Simulation summary

When nitrogen incorporated on the oxygen sublattice (site 2 of 6) in SrLa3Ti4O12 (Pmm2) (1 in 24) is calculated with GGA-PBEsol, the density of electronic states g(E) within roughly 0.4 eV on either side of the Fermi level is 0.338 states/eV per atom.
We ran TM on a neutral Mo vacancy in NbMoO4 (I-4m2) (30-atom cell) and found that its density of electronic states g(E) within roughly 0.4 eV on either side of the Fermi level is 0.435 states/eV per atom.
When platinum incorporated on the palladium sublattice (site 1 of 4) in Pd13Al9 (P-3m1) (1 in 26) is calculated with r2SCAN+rVV10, the density of electronic states g(E) within roughly 0.4 eV on either side of the Fermi level is 0.294 states/eV per atom.
We ran GGA-PBEsol on V3FePt12 (P4/mmm) and found that its density of electronic states g(E) within roughly 0.4 eV on either side of the Fermi level is 1.110 states/eV per atom, its spin polarisation in the vicinity of the Fermi level is 24.66 %, its arithmetic mean of the Voigt and Reuss shear moduli is 118.3 GPa, its VRH-averaged elastic modulus E is 309.8 GPa, its elastic stiffness c11 is 387.3 GPa and its elastic stiffness c12 is 211.7 GPa.
We ran GGA-PBEsol on neutral antisite magnesium on the gold sublattice (site 3 of 3) in Ba2MgAu4Ge3 (P-4m2) (30-atom cell) and found that its density of electronic states g(E) within roughly 0.4 eV on either side of the Fermi level is 0.459 states/eV per atom.
When gallium incorporated on the indium sublattice in Sc3Ni8In (R3m) (1 in 4) is calculated with r2SCAN+rVV10, the density of electronic states g(E) within roughly 0.4 eV on either side of the Fermi level is 0.788 states/eV per atom.
We ran HISS on Zr4GeSi (P4/mcc) and found that its density of electronic states g(E) within roughly 0.4 eV on either side of the Fermi level is 0.315 states/eV per atom.
When Cl substituting for O (next to 4 Ca) in Ca2Ru2O7 (I41/amd) (1 in 28) is calculated with AM05, the density of electronic states g(E) within roughly 0.4 eV on either side of the Fermi level is 0.545 states/eV per atom.
When Sn substituting for Si in Mg2Si (Pnma) (1 in 16) is calculated with r2SCAN+SOC, the density of electronic states g(E) within roughly 0.4 eV on either side of the Fermi level is 0.174 states/eV per atom.
We ran GGA-PBEsol on vanadium incorporated on the manganese sublattice (site 1 of 2) in Mn3FeCo2Ni10 (Fmmm) (1 in 6) and found that its density of electronic states g(E) within roughly 0.4 eV on either side of the Fermi level is 1.024 states/eV per atom, its spin polarisation in the vicinity of the Fermi level is 0.34 %, its net spin magnetisation per cell is 34.98 μ_B and its largest atomic spin magnetic moment is 3.076 μ_B.
We ran WC on Hf5Si4 (P-31m) and found that its density of electronic states g(E) within roughly 0.4 eV on either side of the Fermi level is 0.456 states/eV per atom.
When aluminum incorporated on the palladium sublattice in Pd2B (Pnnm) (1 in 16) is calculated with GGA-PBEsol, the density of electronic states g(E) within roughly 0.4 eV on either side of the Fermi level is 0.240 states/eV per atom.
We ran r2SCAN+D3(BJ) on a neutral vacancy on the chlorine sublattice in Ag2RhCl6 (R-3) (36-atom cell) and found that its density of electronic states g(E) within roughly 0.4 eV on either side of the Fermi level is 0.670 states/eV per atom.
When strontium incorporated on the barium sublattice in BaAu4Bi (F-43m) (12.5% Sr) is calculated with HSE, the density of electronic states g(E) within roughly 0.4 eV on either side of the Fermi level is 0.243 states/eV per atom.
We ran GGA-PBEsol on Gd substituting for In in InTe (Fm-3m) (1 in 16) and found that its density of electronic states g(E) within roughly 0.4 eV on either side of the Fermi level is 0.550 states/eV per atom, its spin polarisation in the vicinity of the Fermi level is -20.21 %, its net spin magnetisation per cell is 7.072 μ_B and its largest atomic spin magnetic moment is 6.928 μ_B.
When a neutral vacancy on the palladium sublattice in PtPdNi4 (F-43m) (24-atom cell) is calculated with HSE (remark: doubtful: the run may have ended in a false, metastable or unconverged electronic or spin state), the density of electronic states g(E) within roughly 0.4 eV on either side of the Fermi level is 0.412 states/eV per atom, the spin polarisation in the vicinity of the Fermi level is -50.01 %, the net spin magnetisation per cell is 15.42 μ_B and the largest atomic spin magnetic moment is 1.027 μ_B.
When lanthanum incorporated on the calcium sublattice in Ca2NbNi3As4 (C222) (1 in 6) is calculated with OFR2, the density of electronic states g(E) within roughly 0.4 eV on either side of the Fermi level is 0.503 states/eV per atom.
When Ca2Pd3AgAs4 (P-4m2) is calculated with r²SCAN, the density of electronic states g(E) within roughly 0.4 eV on either side of the Fermi level is 0.341 states/eV per atom.
We ran GGA-PBEsol on In substituting for Sb in Ca2Pd6Sb3 (P31m) (1 in 9) and found that its density of electronic states g(E) within roughly 0.4 eV on either side of the Fermi level is 0.437 states/eV per atom.
When PdTeSe (P21/m) is calculated with MS1, the density of electronic states g(E) within roughly 0.4 eV on either side of the Fermi level is 0.429 states/eV per atom.
We ran r2SCAN+SOC on Hf3Cu4Si2 (P-62m) and found that its density of electronic states g(E) within roughly 0.4 eV on either side of the Fermi level is 0.312 states/eV per atom.
When Sn substituting for Ir in Cr3Ir (Pm-3n) (25% Sn) is calculated with HSE12, the density of electronic states g(E) within roughly 0.4 eV on either side of the Fermi level is 0.549 states/eV per atom.
When Sn2Pt2S3Se5 (P3m1) is calculated with mTASK, the density of electronic states g(E) within roughly 0.4 eV on either side of the Fermi level is 0.108 states/eV per atom.
When neutral antisite zirconium on the copper sublattice in ZrCu4Zn (F-43m) (24-atom cell) is calculated with optPBE-vdW, the density of electronic states g(E) within roughly 0.4 eV on either side of the Fermi level is 0.513 states/eV per atom.
When a neutral aluminum interstitial in AlSbSe4 (C2/m) (36-atom cell) is calculated with r2SCAN+D3(BJ)-ATM, the density of electronic states g(E) within roughly 0.4 eV on either side of the Fermi level is 0.168 states/eV per atom.
We ran SCAN on W substituting for Sc in ScPtGa (P-62m) (16.7% W) and found that its density of electronic states g(E) within roughly 0.4 eV on either side of the Fermi level is 0.455 states/eV per atom.
When CuInSn2 (P4/mmm) is calculated with r²SCAN, the density of electronic states g(E) within roughly 0.4 eV on either side of the Fermi level is 0.406 states/eV per atom.
When LaZnAl2Si (I4mm) is calculated with mBEEF, the density of electronic states g(E) within roughly 0.4 eV on either side of the Fermi level is 0.436 states/eV per atom.
When cesium incorporated on the barium sublattice in BaCa2Mg (C2/m) (1 in 8) is calculated with HSE, the density of electronic states g(E) within roughly 0.4 eV on either side of the Fermi level is 0.926 states/eV per atom.
We ran r²SCAN on MgSc2Pd3 (P-3m1) and found that its density of electronic states g(E) within roughly 0.4 eV on either side of the Fermi level is 0.551 states/eV per atom.
When nitrogen incorporated on the sulfur sublattice (next to 3 Ta) in TaSn2S2Se4 (P3m1) (1 in 8) is calculated with mBEEF, the density of electronic states g(E) within roughly 0.4 eV on either side of the Fermi level is 0.236 states/eV per atom.
When a neutral In vacancy (10-fold site) in Zr2In9 (P-3) (33-atom cell) is calculated with r²SCAN, the density of electronic states g(E) within roughly 0.4 eV on either side of the Fermi level is 0.385 states/eV per atom.